r2SCAN+rVV10 predicts that MoCl5 adsorbed on a full inhibitor layer of (dimethylamino)trimethylsilane (bound by SiMe3(NMe2) → SiC4H12N* + CH3*; 1.1 per nm²) on W-terminated WC(0001), bare (0.88 nm² supercell) has a minimum Cl(molecule)–W(surface) distance of 2.46 Å, a z-position of the precursor Mo relative to the top heavy atom of the undisturbed layer of -0.6 Å and a net molecular charge in the adsorbed state (Bader partitioning) of -1.73 e.